Calculated properties

Compound  Space group  Case  Functional  Remark  Result
Sm₂(CN₂)₃  No. 167  -  r²SCAN+rVV10  -  volume 17 A^3/atom
Y3HfIr4  P4/mmm  compare: mixture  LDA  -  calculated Kohn–Sham gap in the local-density approximation (LDA) 0.00 eV
Sr2Sn3O8  C2/m  -  r²SCAN  -  modulus of rigidity 46.3 GPa; Young's modulus (Y) 122 GPa
Zn2SiS4  I-42m  -  r²SCAN  -  r2SCAN electronic dielectric constant 5.12
La₁₁V₄O₂₆  No. 2  -  r²SCAN+U  the magnetic order is undecided  site magnetic moment (max.) 0.38 μ_B; magnetisation μ0M 0.02 T; absolute value of the spin polarization at EF 100 %; lowest energy among non-FM spin configurations, referenced to FM 0.0 meV per magnetic atom
chalcopyrite CuGaS₂  No. 122  -  the study of doping limits (r²SCAN, against HSE06's band edges)  -  p-type dopability limit above the valence band edge -0.33 eV; n-type Fermi-level pinning position below the conduction band edge 0.71 eV
ordered Cd₀.₅Zn₀.₅S  No. 115  -  G0W0 from r²SCAN (with r²SCAN's spin-orbit coupling added)  -  calculated direct bandgap Eg,dir (G0W0 with SOC) 2.85 eV; calculated G0W0+SOC direct–fundamental gap difference 0.00 eV
Zn4Sn3RuP16O48  P1  -  r²SCAN  -  density 3.52 g/cm^3; E_hull (compound itself excluded from the hull) 97 meV/atom; E_coh 5.04 eV per atom